Calculated properties

The (100) surface plane of SrLa2O4 (I-42d, tetragonal) was studied in r²SCAN (remark: may be polar), where its surface energy equals 1.3 J/m2.
The (110) surface plane of Y2MnO5 (C2/m, monoclinic) was studied in r²SCAN, where its surface energy equals 1.4 J/m2.
Within r²SCAN, the (001) surface plane of Li6Pd5As (P2/m, monoclinic) is found to have a surface energy of 0.9 J/m2.
The (30-31) surface plane of YBi (P-6m2, hexagonal) was studied in r²SCAN (remark: perhaps lowered by a distortion), where its surface energy equals 0.8 J/m2.
Within r²SCAN, the (010) surface plane of Hg5CdS6 (Cm, monoclinic) is found to have a surface energy of 0.2 J/m2.
The (20-21) surface plane of HgSn4 (P6/mmm, hexagonal) was studied in r²SCAN (remark: perhaps lowered by a distortion), where its surface energy equals 0.3 J/m2.
Within r²SCAN, the (10-17) surface plane of AgNbO3 (R-3, rhombohedral) is found to have a surface energy of 0.5 J/m2.
The (001) surface of Cs2RbGaOS2 (P21/c) was studied in r²SCAN, where its surface energy equals 0.2 J/m2.
The (210) surface of RhInP (F-43m) was studied in r²SCAN (remark: perhaps lowered by a distortion), where its surface energy equals 0.2 J/m2.
Within r²SCAN, the (111) surface plane of LuHO (F-43m, cubic) (remark: may be polar) is found to have a surface energy of 1.2 J/m2.
The (11-20) surface plane of Ag3Au3In (R3, rhombohedral) was studied in r²SCAN, where its surface energy equals 0.9 J/m2.
Within r²SCAN, the (201) surface plane of TbTeF (P213, cubic) is found to have a surface energy of 0.6 J/m2.
Within r²SCAN, the (010) surface plane of PtSi2P2 (C2/c, monoclinic) is found to have a surface energy of 1.2 J/m2.
The (14-50) surface of Cd6InSb4I3 (R3) was studied in r2SCAN+rVV10, where its surface energy equals 0.4 J/m2.
The (116) surface plane of TaB (I41/amd, tetragonal) was studied in r²SCAN, where its surface energy equals 3.6 J/m2.
Within r²SCAN, the (011) surface plane of γ-TeO2 is found to have a surface energy of 0.3 J/m2.
Within r2SCAN+rVV10, the (10-14) surface of KIrSe2 (R-3m) is found to have a surface energy of 0.7 J/m2.
Within r²SCAN, the (010) surface plane of Cs3GaO3 (P21/c, monoclinic) is found to have a surface energy of 0.3 J/m2.
The (001) surface plane of Zn3BeAl8O16 (P-4m2, tetragonal) was studied in r²SCAN, where its surface energy equals 1.6 J/m2.
The (130) surface plane of Sr2MgBi2 (Cmc21, orthorhombic) was studied in r2SCAN+rVV10, where its surface energy equals 0.7 J/m2.
Within r²SCAN, the (310) surface plane of La2BiO2 (Cmcm, orthorhombic) is found to have a surface energy of 0.8 J/m2.
The (110) surface plane of Fe2Pd (I4/mmm, tetragonal) was studied in r²SCAN, where its surface energy equals 1.9 J/m2.
Within r²SCAN, the (10-1) surface plane of Y2Sc2Te3Se2S2 (P2/m, monoclinic) is found to have a surface energy of 0.3 J/m2.
The (0001) surface plane of TlBi3Te2I6 (R-3m, rhombohedral) was studied in r2SCAN+rVV10, where its surface energy equals 0.1 J/m2.